DFT results

Task: estimate the r²SCAN result for potassium tetraperoxoniobate (space group I-42m, #121).
Answer: ΔHf -1.54 eV per atom

Q: What does r2SCAN+D4 give for cadmium chloride hydroxide (space group P3m1, #156)?
A: The ρ_calc is 4.60 g/cm3 and the decomposition energy (negative if stable) is 6 meV/atom.

Task: estimate the r²SCAN result for Pd2AgBi (space group Fm-3m).
Answer: ΔHf -0.19 eV per atom

Q: What does r²SCAN give for Gd3B2N3 (space group Cmmm, #65)?
A: The bulk elastic modulus is 168 GPa.